Calculated properties

| Formula | Space group | Case | Theory | Remark | Result |
|---|---|---|---|---|---|
| hexagonal Mn6BGe2 | No. 189 | neutral point defect v_Mn (14-fold site), 27-atom host supercell | v2-sregTM | - | density of states within about 0.4 eV of the Fermi level 0.766 states/eV per atom; spin polarisation near the Fermi level -9.58 %; net spin moment of the cell 48.34 μB; largest spin moment on one atom 3.140 μB |
| monoclinic TiSn2PtSe8 | No. 10 | neutral point defect Se_Sn (site 2 of 2), 24-atom host supercell | rVV10 | - | density of states within about 0.4 eV of the Fermi level 0.272 states/eV per atom |
| trigonal Hf3S5Te | No. 156 | point defect I_S (site 3 of 5), 1/20 substitution | r2SCAN+D3(BJ) | - | density of states within about 0.4 eV of the Fermi level 0.255 states/eV per atom |
| tetragonal Pd6AgBi | No. 123 | neutral point defect Bi_i, 32-atom host supercell | r2SCAN+SOC | - | density of states within about 0.4 eV of the Fermi level 0.534 states/eV per atom |
| rhombohedral Ta2V3Mo | No. 166 | point defect Zr_V, 1/12 substitution | r2SCAN | doubtful: the average over energy may be far from the value at the Fermi level itself, and can even change the other way | density of states within about 0.4 eV of the Fermi level 0.765 states/eV per atom |
| HfTaAl4 | F-43m | neutral Al-on-Ta antisite, 24-atom cell | LAK | - | density of states within about 0.4 eV of the Fermi level 0.420 states/eV per atom |
| tetragonal HfZr2Zn3 | No. 123 | neutral point defect O_i, 24-atom host supercell | PBEsol | - | density of states within about 0.4 eV of the Fermi level 0.475 states/eV per atom |
| orthorhombic SrAg5Al7 | No. 44 | - | HSE06 | - | density of states within about 0.4 eV of the Fermi level 0.215 states/eV per atom |